Calculated properties

[DFT (r2SCAN)] Ag2 Au1 Mg4 in R-3m: hyperbolic window width = 0.00 eV, interband ε2 averaged over 800–2500 nm = 49
[DFT (r2SCAN)] Nb1 Ru1 Ta4 in P4/mmm: hyperbolic window width = 0.00 eV, interband ε2 averaged over 800–2500 nm = 45
[DFT (r2SCAN)] Cr1 Pt2 Ru1 in P4/mmm: hyperbolic window width = 0.00 eV, interband ε2 averaged over 800–2500 nm = 53
[DFT (r2SCAN)] In2 Pd1 Rh2 Sc5 in P4/mbm: hyperbolic window width = 0.00 eV, interband ε2 averaged over 800–2500 nm = 44
[DFT (r2SCAN)] Au1 Ba1 Pt2 in R-3m: hyperbolic window width = 1.41 eV, interband ε2 averaged over 800–2500 nm = 5.8
[DFT (r2SCAN)] Ga1 Mg1 Sn2 in Cmmm: hyperbolic window width = 0.00 eV, interband ε2 averaged over 800–2500 nm = 64
[DFT (r2SCAN)] Ge1 Sc1 Si1 in Cmcm: hyperbolic window width = 0.00 eV, interband ε2 averaged over 800–2500 nm = 36
[DFT (r2SCAN)] Ag2 Ge2 Y1 in I4/mmm: hyperbolic window width = 0.00 eV, interband ε2 averaged over 800–2500 nm = 32